Task: estimate the r²SCAN with semicore states result for an O atom (bonded to 4 Zn at 1.95 to 2.02 Å) (the lower in coupling of 2 such) in amorphous Ga-Zn oxide (Ga:Zn = 1:5) (defect-free, quenched sample 3) (remark: such values missed their lab check; a learned potential made the glass).
Answer: ¹⁷O QCC (C_Q) 2.12 MHz

Task: estimate the LAK on r²SCAN geometries result for an O atom (bonded to 2 In and 2 Zn; 3.28 Å from the defect) at an O vacancy with one H 2.5 Å away (charge -1; as H on metal; the missing O was bonded to 1 In and 3 Zn; the metals nearest to the vacant site are Zn at 1.5 Å, Zn at 1.7 Å, In at 2.1 Å, Zn at 2.1 Å and Zn at 3.1 Å) in non-crystalline In-Zn oxide of metal composition In:Zn = 1:3 (remark: such values missed their lab check; a learned potential made the glass; it may ionize in a larger cell; metals trap two of the electrons, and in HSE06 such forms are almost never as stable as charge +1).
Answer: ¹⁷O QCC (C_Q) -2.96 MHz